Simulation summary

Crystal & Symmetry & Case & Functional & Remark & Result \\
\hline
antiparallel bilayer SnSe$_{2}$ with AbC AcB stacking & - & layers pressed together at 1 GPa, registry given from bottom to top, anions as capital letters & rev-vdW-DF2 & not checked against measurements; sensitive to the choice of valence shells & d$_{int}$ (distance between the layers' facing atomic planes) 2.725 Å \\
gaseous [La(SH)3]2 & - & - & PBE0-D3(BJ) & - & shortest La-S distance, centre to ligand 2.704 Å; longest La-S bond length, centre to ligand 2.927 Å; intrinsic atomic orbital (IAO) charge of the central La atom 0.98 e; q$_{Bader}$(La), central atom 1.96 e; separation of the two central atoms 3.449 Å \\
V_N near the interface of coherently strained Al$_{0.25}$Ga$_{0.75}$N on GaN(0001) & - & 1.6 Å into the GaN from interface 1, the Ga face, (0001), of GaN against Al0.25Ga0.75N, at a site bonded to 4 Ga, Fermi level at the VBM of GaN, against N2 molecules & HISS & one site in one model; not checked against measurements & formation energy, charge state +3 -0.68 eV; formation energy, charge state +2 0.23 eV; formation energy, charge state +1 1.09 eV; formation energy, charge state 0 4.68 eV; formation energy, charge state -1 8.34 eV \\
SiC & P63mc & Ti on Si's site at the C core of the Frank partial of vacancy type, 4H polytype, Burgers vector 1/4[0001], line along ⟨11-20⟩, fault plane (0001), lowest core structure found, one defect per 12.3 Å of line & r2SCAN meta-GGA & - & nearest-neighbour distance of Ti in the bulk, charge state 0 2 Å; net charge on the titanium atom from Löwdin population analysis, for the bulk defect with total charge 0 1.18 e; relaxation volume in the bulk, charge state 0 5.3 Å³ \\
polar orthorhombic (Pca21) ZrO2 with Ba on 3.12% of the cation sites and compensating vacancies on 1.56% of the O sites & - & (001) film at -3% biaxial strain, one quasi-random Zr31BaO63 cell, uniform polarization reversal with oxygen crossing the cation planes, through Pbcm & GGA-PBEsol & the same calculation in r2SCAN+rVV10 missed its lab check; real films switch at far lower fields & E$_{c}$ (intrinsic, max. path slope, forward) 17.7 MV/cm; intrinsic coercive field from max. dE/dP along the path, backward switching 15.1 MV/cm \\
initially bare diamond(100), with symmetric dimers (2×1), after adsorbing 2.0 H per nm² & - & removal of one surface atom as CH2(g), 1.01 nm² cell & rev-vdW-DF2//r2SCAN+rVV10 & not checked against measurements; an upper bound; its electronic state is in doubt; r2SCAN+rVV10's magnetism here may be an artefact & ΔE$_{rem}$ (minimum over sites found, any ligands supplied by the surface) 10.71 eV \\
isolated slab with 4 metal-atom layers built from bulk non-polar Pbcn HfO$_{2}$ in the (100) orientation & - & Miller indices referred to a 4.9 × 5.7 × 5.2 Å cell, clean surface & r2SCAN+rVV10 & not checked against measurements; the k-mesh can miss a band edge & E$_{ea}$ relative to the bulk conduction-band edge (mean of both sides) 2.77 eV \\
beta-Si$_{3}$N$_{4}$ & - & tantalum interstitial defect, charge +2, spin 3/2, about S6 symmetry, nucleus: Si with 4 N at 1.72 to 1.74 Å, 4.55 Å from the atom with the most spin, mean of 6 alike & PBEsol on HSE06 geometries & - & spin density integrated over the atom's Voronoi cell 0.003 electrons \\